{"compound": "Sr2Fe3O5 (strontium iron oxide)", "space_group": "Cmmm", "system": "moments aligned ferromagnetically", "method": "r2SCAN", "near-Fermi-level density of states (DOS, window half-width ≈ 0.4 eV) [states/eV per atom]": 0.257, "spin polarization near the Fermi level [%]": -55.91, "largest on-site spin moment [μB]": 3.503}
{"compound": "Hf2Te (hafnium telluride)", "space_group": "C2/m", "system": "ε_biax = +3% in the (001) plane", "method": "r2SCAN", "near-Fermi-level density of states (DOS, window half-width ≈ 0.4 eV) [states/eV per atom]": 0.661, "strain energy [meV per atom]": 20.71, "mean in-plane normal stress in the tension-positive convention [GPa]": 4.378}
{"compound": "PtAsS", "space_group": "P213", "system": "constrained to the PtSbS lattice", "method": "r2SCAN", "near-Fermi-level density of states (DOS, window half-width ≈ 0.4 eV) [states/eV per atom]": 0.474}
{"compound": "Au6Sn2Bi3Sb", "space_group": "Amm2", "system": "-1.6% uniaxial strain along [001]", "method": "vdW-DF2", "near-Fermi-level density of states (DOS, window half-width ≈ 0.4 eV) [states/eV per atom]": 0.444}
{"compound": "Li4CrFe3O8 (lithium chromium iron oxide)", "space_group": "P2/m", "system": "ε_biax = -2.4% in the (001) plane", "method": "PBEsol", "near-Fermi-level density of states (DOS, window half-width ≈ 0.4 eV) [states/eV per atom]": 0.517, "spin polarization near the Fermi level [%]": -48.02, "largest on-site spin moment [μB]": 2.532}
{"compound": "ScAl2B5N8", "space_group": "P3m1", "method": "HSE06+D3(BJ)", "near-Fermi-level density of states (DOS, window half-width ≈ 0.4 eV) [states/eV per atom]": 0.066}
{"compound": "Ag13In3", "space_group": "Amm2", "system": "+2% uniaxial strain along [100]", "method": "HSE06", "near-Fermi-level density of states (DOS, window half-width ≈ 0.4 eV) [states/eV per atom]": 0.253, "strain energy [meV per atom]": 0.945, "axial stress under uniaxial loading (tensile positive) [GPa]": 0.506}
{"compound": "Hf3TiP4", "space_group": "P3m1", "method": "LAK", "near-Fermi-level density of states (DOS, window half-width ≈ 0.4 eV) [states/eV per atom]": 0.301}
{"compound": "Zr2TaNi4Si4 (zirconium tantalum nickel silicide)", "space_group": "Imm2", "method": "SOGGA", "near-Fermi-level density of states (DOS, window half-width ≈ 0.4 eV) [states/eV per atom]": 0.489}
{"compound": "Nb-Ta-Co-Cu compound NbTa3Co7Cu", "space_group": "P3m1", "system": "+4.5% [1-100]/[0001] shear strain", "method": "PBEsol", "near-Fermi-level density of states (DOS, window half-width ≈ 0.4 eV) [states/eV per atom]": 1.334, "spin polarization near the Fermi level [%]": -7.38, "largest on-site spin moment [μB]": 0.737, "strain energy [meV per atom]": 5.296, "shearing stress (τ) [GPa]": 3.058}
{"compound": "Ti8GaC4 (titanium gallium carbide)", "space_group": "I4/m", "method": "r2SCAN", "near-Fermi-level density of states (DOS, window half-width ≈ 0.4 eV) [states/eV per atom]": 0.558}
{"compound": "Mg6SiGe3", "space_group": "Cm", "method": "r2SCAN", "near-Fermi-level density of states (DOS, window half-width ≈ 0.4 eV) [states/eV per atom]": 0.274, "relative energy E_rel (reference: Amm2 ordering) [meV per atom]": 0.188}